Computed values

| crystal | case | method | remark | result |
|---|---|---|---|---|
| (010)-oriented NiSi (Pnma axes, b shortest) with 7.1 nitrogen atoms per square nanometer adsorbed on its previously bare surface | reaction 1/2 N2(g) → N(surface), 1.13 nm² surface cell | RPBE//r2SCAN+rVV10 | not checked against measurements; a rebuilt layer, which a real surface needn't reach; the starting surface has a lower form | integral reaction energy at this coverage, averaged from zero coverage -0.54 eV; ΔEr averaged over the coverage interval starting at 3.5 nm⁻² and ending at this coverage -0.62 eV |
| initially clean, unterminated 4H-SiC(11-20) after adsorbing 18.6 nm⁻² of H | reaction 1/2 H2(g) → H(surface), 1.07 nm² surface cell | HSE06//r2SCAN+rVV10 | r2SCAN+rVV10 missed its lab check on metals; a rebuilt layer, which a real surface needn't reach | integral reaction energy at this coverage, averaged from zero coverage -1.02 eV; ΔEr averaged over the coverage interval starting at 14.9 nm⁻² and ending at this coverage 0.13 eV |
| HCl-covered Si(100), 5.1 molecules/nm² adsorbed on the clean p(2×2) buckled-dimer reconstruction | reaction HCl(g) → HCl(surface, split or whole), 1.18 nm² surface cell | HSE06//r2SCAN+rVV10 | r2SCAN+rVV10 missed its lab check on metals; a rebuilt layer, which a real surface needn't reach | ΔEr averaged over the coverage interval starting at 3.4 nm⁻² and ending at this coverage -0.73 eV |
| initially clean Rh(111) after adsorption of 8.0 Br atoms per nm² | reaction HBr(g) → Br(surface) + 1/2 H2(g), 0.75 nm² surface cell | RPBE//r2SCAN+rVV10 | r2SCAN+rVV10 missed its lab check; r2SCAN+rVV10's magnetism here may be an artefact | integral reaction energy at this coverage, averaged from zero coverage -0.50 eV |
| 1.5 nm⁻² HCl adsorbed on β-Si₃N₄(10-10) with 4.5 nm⁻² NH₂ and 4.5 nm⁻² NH | reaction HCl(g) → HCl(surface, split or whole), 1.32 nm² surface cell | HSE06//r2SCAN+rVV10 | not checked against measurements | integral reaction energy at this coverage, averaged from zero coverage -1.18 eV; ΔEr averaged over the coverage interval starting at 0.8 nm⁻² and ending at this coverage -1.09 eV |
| initially clean m-HfO₂(001) with 8.5 HBr/nm² adsorbed (rearranged structure) | reaction HBr(g) → HBr(surface, split or whole), 1.05 nm² surface cell | rev-vdW-DF2//r2SCAN+rVV10 | not checked against measurements; a rebuilt layer, which a real surface needn't reach | ΔEr averaged over the coverage interval starting at 5.7 nm⁻² and ending at this coverage -0.74 eV |
| initially bare anatase TiO2(001), after adsorbing 3.1 HF per nm² | reaction HF(g) → HF(surface, split or whole), 1.28 nm² cell | RPBE//r2SCAN+rVV10 | not checked against measurements; a rebuilt layer, which a real surface needn't reach; the starting surface has a lower form | integral reaction energy at this coverage, averaged from zero coverage -1.69 eV; ΔEr averaged over the coverage interval starting at 1.6 nm⁻² and ending at this coverage -1.25 eV |
| initially clean W(100) after adsorption of 2.5 F atoms per nm² | reaction HF(g) → F(surface) + 1/2 H2(g), 0.80 nm² surface cell | rev-vdW-DF2//r2SCAN+rVV10 | r2SCAN+rVV10 missed its lab check; r2SCAN+rVV10's magnetism here may be an artefact | integral reaction energy at this coverage, averaged from zero coverage -1.78 eV |
| rearranged fluorinated wurtzite ZnO(10-10) with surface F, after 0.7 O/nm² are each replaced by 2 F | reaction O(surface) + F2(g) → 2 F(surface) + 1/2 O2(g), 1.34 nm² surface cell | r2SCAN+rVV10 | not checked against measurements | integral reaction energy at this coverage, averaged from zero coverage -4.05 eV |
| initially clean ZrN(100) after adsorption of 7.2 F atoms per nm² | reaction F(g) → F(surface), 0.84 nm² surface cell | r2SCAN+rVV10 | not checked against measurements | integral reaction energy at this coverage, averaged from zero coverage -5.86 eV |
| initially bare Nb(110), after adsorbing 6.5 O per nm² | reaction 1/2 O2(g) → O(surface), 0.92 nm² cell | RPBE//r2SCAN+rVV10 | r2SCAN+rVV10 missed its lab check | integral reaction energy at this coverage, averaged from zero coverage -4.41 eV; ΔEr averaged over the coverage interval starting at 4.3 nm⁻² and ending at this coverage -4.21 eV |
| otherwise bare amorphous Al₂O₃ slab carrying 0.9 adsorbed HBr per nm² | reaction HBr(g) → HBr(surface, split or whole), 1.11 nm² surface cell | r2SCAN+rVV10 | not checked against measurements; a rebuilt layer, which a real surface needn't reach; one patch of a glass that a learned potential made | integral reaction energy at this coverage, averaged from zero coverage -2.59 eV |
| initially bare Cu(100), after adsorbing 1.0 F per nm² | reaction F(g) → F(surface), 1.01 nm² cell | RPBE//r2SCAN+rVV10 | r2SCAN+rVV10 missed its lab check | integral reaction energy at this coverage, averaged from zero coverage -3.65 eV |
| diamond(100)-(2×1), with one H on each dimer atom, after replacing 11.9 H per nm² by F | reaction H(surface) + 1/2 F2(g) → F(surface) + 1/2 H2(g), 1.01 nm² cell | rev-vdW-DF2//r2SCAN+rVV10 | r2SCAN+rVV10 missed its lab check on metals | integral reaction energy at this coverage, averaged from zero coverage -1.82 eV |
| rearranged form of bare C54-TiSi₂(001), after adsorbing 3.8 F per nm² | reaction HF(g) → F(surface) + 1/2 H2(g), 1.57 nm² surface cell | RPBE//r2SCAN+rVV10 | not checked against measurements; a rebuilt layer, which a real surface needn't reach | integral reaction energy at this coverage, averaged from zero coverage -1.50 eV |
| initially clean Ag(100) after adsorption of 6.0 F atoms per nm² | reaction F(g) → F(surface), 1.33 nm² surface cell | rev-vdW-DF2//r2SCAN+rVV10 | r2SCAN+rVV10 missed its lab check | integral reaction energy at this coverage, averaged from zero coverage -3.77 eV |